Calculated properties

reaction Rh(C2H4)2(acac)* → Rh(C2H4)(acac)* + C2H4* on Rh(211) precovered with 4.5 Si per nm², 1.78 nm² cell, acac: acetylacetonate / RPBE//rev-vdW-DF2 (remark: it binds differently on the clean surface) / transition-state destabilisation relative to the clean surface, both energies referenced to the gas (positive = less stable): 0.64 eV